Calculated properties

According to HSE06@PBE, a sheet of HfSSe in P2/m (2 layers) has an ionization energy of 6.19 eV.
At the PET-MAD-S 1.6 (machine-learned potential) level, epsilon-iron monosilicide (001) (t_film = 4.4 Å) shows a surface energy of 2.71 J/m2.
At the PBEsol level, ordered La2Hf0.5Zr1.5O7 in R-3m (remark: doubtful: it includes the strain energy of another functional's geometry) shows an energy of formation of -3.63 eV/atom.
According to PBEsol, Al6GaN7 in R3m has a calculated widest gap near the Fermi level of 2.750 eV and a calculated gap between filled and empty levels of 2.750 eV.
At the PBEsol level, a neutral missing oxygen atom (site 6 of 6) in O9Pb3Ti2Zr in Pmm2 (relative to the pure elements, supercell of 30 atoms) (remark: doubtful: it includes the strain energy of another functional's geometry) shows a defect formation energy of 5.14 eV.
According to PBEsol, a (010) film of HfVO4 (about 13 Å thick ({110} on the underlying tetragonal axes)) has a lattice constant a of 3.083 Å, a lattice constant b of 6.539 Å, a mean distance to the nearest neighbour of 1.922 Å and a height between the outermost atoms of 12.40 Å.
At the PBEsol level, an isolated sheet of boron nitride in P-6m2 (3L) (remark: doubtful: it includes the strain energy of another functional's geometry) shows a cleavage energy of 0.03 J/m2.
At the r2SCAN level, a neutral copper-on-aluminum antisite defect (next to 9 Al and 3 Cu) in Al3Cu in C2/m (48-atom supercell, Cu-rich conditions) shows a defect formation energy of -0.28 eV.
At the MACE-MPA-0 (machine-learned potential) level, hafnium dioxide (010) in Pca21 (t_film = 15.1 Å) shows a surface energy of 1.64 J/m2.
At the PBE+D3 level, SrCu2Sb2 in P4/nmm shows a density of states within about 0.4 eV of the Fermi level of 0.281 states/eV per atom.
According to PBEsol, B4CoFe3Ni4 in Amm2 has an energy of formation of -0.32 eV/atom.
At the PBEsol+D3 level, gallium(III) phosphide (110) (t_film = 5.8 Å) shows a calculated band gap of 0.30 eV. When bulk GaP (F-43m) is measured, the band gap is 2.26 eV (approximate).